Simulation summary

DFT-r2SCAN run on SiTi₂ (332) surface in I4/mcm, no. 140 finished: surface energy γ = 2.40 J/m2